r²SCAN run on Al/ZnTe (110) finished: γ_int = 0.83 J/m^2
r²SCAN run on Tl/CdS (10-10) finished: γ_int = 0.23 J/m^2
r²SCAN run on LaSn3 on SiGe(001) finished: γ_int = 0.32 J/m^2
r²SCAN run on CoSn2 on F-terminated diamond(001) finished: γ_int = -3.87 J/m^2
r²SCAN run on TaB/AlN (10-10) finished: γ_int = 2.99 J/m^2
r²SCAN run on ScGa/diamond (001) finished: γ_int = 3.33 J/m^2
r²SCAN run on ScNiGa2/GaAs (110) finished: γ_int = 0.24 J/m^2
r²SCAN run on PdSb/GaN (000-1) finished: γ_int = 1.56 J/m^2
r²SCAN run on PdGa/Si (001) finished: γ_int = 1.08 J/m^2
r²SCAN run on TiAl2/Ge (110) finished: γ_int = 1.01 J/m^2
r²SCAN run on YSi on Si(001), with segregated Al finished: γ_int = 0.82 J/m^2
r²SCAN run on AuPb3/SiGe (001) finished: γ_int = 0.72 J/m^2